Calculated properties

## Pd3Cu4 (space group R-3m)
r2SCAN results
enthalpy of formation: -0.09 eV per atom

## Cs2Sr2Nb3O10 (space group I4/mmm)
r2SCAN+rVV10 results
enthalpy of formation: -3.00 eV per atom

## monoclinic VO2 (space group P2_1/c)
r2SCAN results
highest magnetic moment on any atom: 0.86 μB
magnetization: 0.40 T
energy of the lowest non-ferromagnetic order relative to the ferromagnetic state: 55 meV per magnetic atom

## AuAlS2 (space group P6_3/mmc)
r2SCAN results
calculated E_g^dir: 2.22 eV

## Y2ScPt2 (space group R-3), H interstitial
r2SCAN results
binding energy for single-H insertion: 0.83 eV
partial atomic volume of a single added H atom: -4.8 Å3
difference in total cell magnetic moment (with minus without one interstitial H atom): 0.00 μB

## Zn7Al22O40 (space group P1)
r2SCAN results
bulk elastic modulus: 209 GPa

## Mg4InPTe4 (space group Imm2)
a search for surface states (r2SCAN) results
calculated extent of unoccupied surface states into the band gap: 0.00 eV
calculated extent of occupied surface states into the band gap: 0.00 eV
calculated total extent of surface states into the band gap: 0.00 eV

## Zr2O (space group P-3m1)
r2SCAN results
enthalpy of formation: -1.91 eV per atom

## Cd2Ga3As3Se2 (space group Imm2)
r2SCAN+rVV10 results
bulk elastic modulus: 65 GPa

## La2Pt6Si (space group P4mm)
LDA results
enthalpy of formation: -0.99 eV per atom

## Zn2TeS (30-1) surface (space group Cm)
r2SCAN results
surface energy per unit area: 0.40 J/m²

## Th5N6H2 (0001) surface (space group R-3m)
r2SCAN results
ionisation energy: 4.27 eV